DFT results

With BEEF-vdW, we obtain for InB3N3As (P3m1) a heat of formation of 0.0 eV per atom. With DFT (LDA), we obtain for Mg2Sc2N2SO (I4/mmm) a heat of formation of -2.0 eV per atom. With r²SCAN-L, we obtain for Ca2RuN2 (I4/mmm) a heat of formation of -0.7 eV per atom. Calculations on V4AuSnC2 (P-6m2) with MS-B86bl yield a heat of formation of -0.4 eV per atom. With SOGGA11, we obtain for LiBSe2 (I-42d) a heat of formation of -0.5 eV per atom. Calculations on ordered Zr4Al0.5Ga0.5 (P4/m) with hybrid DFT (HSE06) yield a heat of formation of -0.2 eV per atom. Calculations on LaNi2AsN (Cmcm) with SevenNet-l3i5 (machine-learned potential) yield a heat of formation of -0.8 eV per atom. Calculations on Cu2Si (R-3m) with MACE-MPA-0 (machine-learned potential) yield a heat of formation of 0.0 eV per atom. Calculations on K2NaTlI4 (P2/m) with DFT (r2SCAN) yield a heat of formation of -1.5 eV per atom. Calculations on Sc4Zn3AgSn4 (Imm2) with DFT (PBEsol) yield a heat of formation of -0.5 eV per atom. With DFT (r2SCAN), we obtain for YSc2Ga3N6 (P-3m1) a heat of formation of -1.1 eV per atom. Calculations on HgPb3Se4 (P-43m) with r²SCAN+rVV10+SOC yield a heat of formation of -0.2 eV per atom. With MACE-MPA-0 (machine-learned potential), we obtain for TaW6 (R-3m) a heat of formation of -0.1 eV per atom. With PET-MAD-S 1.6 (machine-learned potential), we obtain for ordered Mg0.75Cd0.25S0.25Se0.25Te0.5 (Cm) a heat of formation of -1.1 eV per atom. Calculations on Nb3Mo3AgAl (R3) with MACE-MPA-0 (machine-learned potential) yield a heat of formation of 0.0 eV per atom. With r²SCAN+SOC, we obtain for Au2PtZn4 (R-3m) a heat of formation of -0.3 eV per atom.